Simulation summary

r²SCAN with HSE06 band edges predicts that a lanthanum-for-calcium substitution in SrCaSn (Pnma, orthorhombic) (in the growth environment that most promotes this defect) has a ΔHf (EF = E_VBM + Eg/2) of -0.04 eV.

DFT (r2SCAN) predicts that a (100) slab of CoNi5 (P4/mmm, tetragonal) (3 Ni termination above CoNi2 and, on the other side, CoNi2 termination above 3 Ni) has a mean surface excess energy per unit area of 2.53 J m⁻² and a mean tensile surface stress averaged over in-plane directions of 1.8 N/m.

r²SCAN with HSE06 band edges gives the nitrogen self-interstitial in Zr2N2Se (P63/mmc, hexagonal) (in the growth environment that most promotes this defect) an E_form at the VBM (q = +1) of 4.11 eV, an E_form at the VBM (q = 0) of 4.43 eV, an E_form at the VBM (q = -1) of 5.13 eV, an E_form at the VBM (q = -2) of 6.50 eV and an E_form at the VBM (q = -3) of 7.10 eV.

r²SCAN with HSE06 band edges gives F on S's site in CuHg2AlS4 (I-4) (in the growth that favours it most) an E_form at the VBM (q = +1) of 0.35 eV and an E_form at the VBM (q = -1) of 2.44 eV.